Simulation summary

crystal	space group	functional	remark	result
Sr2CaSbBr2Cl	P4/mmm	HISS	doubtful: it includes the strain energy of another functional's geometry	ΔH<sub>mix</sub> relative to Sr<sub>2</sub>CaSbBr<sub>3</sub> (P4/mmm) and Sr<sub>2</sub>CaSbCl<sub>3</sub> (P4/mmm) 2.342 meV per atom
Ba<sub>2</sub>H<sub>3</sub>I	P-3m1	RPA@r²SCAN	-	formation energy -1.09 eV atom⁻¹
AgMgBO<sub>3</sub>	P-1	DFT-PBEsol	-	static ε<sub>r</sub> 8.6
TiReS<sub>3</sub>Se	P3m1	r²SCAN+D3(BJ)+SOC	-	net magnetization 0.12 μB per atom